Computed values

mBEEF predicts that the (101) facet of iridium silicide Ir<sub>3</sub>Si in I4/mcm (8.7 Å film) (remark: doubtful: it includes the strain energy of another functional's geometry) has a specific surface energy of 2.58 J/m².

GGA-PBEsol gives the (001) surface of Ba2PN3 in P-1 (18.8 Å film) a VBM depth below vacuum of 3.39 eV.

HSEsol gives B2 VRu a calculated energy band gap of 0.00 eV. As measured, it has a band gap of 0 eV (CsCl type, a metal, no gap).

r2SCAN+rVV10 predicts that the (11-20) facet of platinum nickel silicide PtNi<sub>2</sub>Si<sub>3</sub> in R3m (7.4 Å film) (remark: doubtful: the cells may differ in a second way, such as a distortion that only some of them made, so their differences needn't come from the stated change) has an E<sub>vac</sub> − E<sub>F</sub> of 4.95 eV.

TPSS gives the hafnium tantalum niobium carbide Hf<sub>2</sub>Ta<sub>4</sub>NbC<sub>7</sub> in I4mm a density of states within about 0.4 eV of the Fermi energy of 0.291 states/eV per atom.

mBEEF gives Pb on the Ge site (Pb<sub>Ge</sub>) (site 1 of 5) in Sn<sub>5</sub>Ge<sub>5</sub>Si<sub>2</sub> in P3m1 (1 in 15) (remark: doubtful: it includes the strain energy of another functional's geometry) a substitution energy of 0.42 eV.

PBEsol+D3(BJ) predicts that rock-salt strontium sulfide in Fm-3m has a calculated energy band gap of 2.24 eV. In experiments on SrS (Fm-3m), the band gap is 4.3 eV (face-centred cubic).

HSE predicts that a neutral Se vacancy (site 2 of 2) in InAlSe2 in R3m (28-atom cell, from the pure elements) (remark: doubtful: it includes the strain energy of another functional's geometry) has an energy of formation of 2.36 eV.

GGA-PBEsol gives a film with its surfaces parallel to the (001) planes of Co-Ni compound CoNi<sub>2</sub> (about 10 Å thick, with Si for the outermost Ni) a magnetic moment of 0.64 μB per atom.

PET-OMat-S (machine-learned potential) gives a neutral Al-site vacancy (V<sub>Al</sub>) in ordered In<sub>0.75</sub>Al<sub>0.25</sub>Sb in C2 (48-atom cell, from the pure elements) an energy of formation of 1.96 eV.

r2SCAN+SOC gives Nb on the Ge site (Nb<sub>Ge</sub>) in A15 Mo<sub>3</sub>Ge in Pm-3n (1 in 8) a density of states within about 0.4 eV of the Fermi energy of 0.533 states/eV per atom.

MS1 predicts that B on the C site (B<sub>C</sub>) in magnesium zirconium carbide MgZr<sub>3</sub>C<sub>2</sub> in P6<sub>3</sub>/mmc (1 in 12) (remark: doubtful: it includes the strain energy of another functional's geometry) has a substitution energy of 1.04 eV.